Compound  Symmetry  Case  Theory  Result
CuZn4O5  R3m  -  PBEsol  formation energy -1.3 eV per atom
LuRu3C  Pm-3m  -2.4% biaxial strain in the (110) plane  r²SCAN+SOC  density of states within about 0.2 eV of the Fermi level 0.589 states/eV per atom